{"compound": "Se-doped SnO2 (P42/mnm, 1.04% of O sites substituted, 5.7×10²⁰ cm⁻³)", "system": "neutral dopants in periodic images, cell of undoped host at r2SCAN, C_s, no SOC", "method": "LAK on r²SCAN geometries", "remark": "not checked against measurements; another form is close in energy, and other methods may prefer it", "calculated lowest in-gap IB mean energy, E − E_VBM [eV]": 0.17, "calculated bottom of the lowest dopant-induced band in the gap, with respect to the VBM [eV]": 0.12, "calculated maximum energy of the lowest defect band in the gap above the valence band edge [eV]": 0.23, "occupation of the lowest impurity band in the band gap [%]": 100, "PDOS weight on Se of the lowest in-gap impurity state [%]": 23, "weight on Se neighbor sites of the lowest-lying impurity band in the gap [%]": 10}